Simulation summary

rev-vdW-DF2 gives Co(PF3)4 on the Co/Si-terminated (100) surface of CoSi at an initial P coverage of 5.1 atoms nm⁻² (surface cell area 1.56 nm²) (remark: the surface itself rearranges) a shortest adsorbate-to-substrate Co–P bond distance of 2.52 angstrom, a largest Co-P bond length inside the adsorbate of 2.10 angstrom and a largest F-P bond length inside the adsorbate of 1.59 angstrom.